First-principles data

1. lone Ir adatom on 3% biaxially compressed Au(111): r2SCAN+rVV10 (remark: functionals disagree on its spin) d(ad–Au), shortest, most stable site 2.55 Å, z_ad − z_top(clean) at the lowest-energy site 1.79 Å, q_Bader at the most stable adsorption site 0.01 e, absolute value of the Hirshfeld-projected spin moment on the adatom, most stable site 1.07 μ_B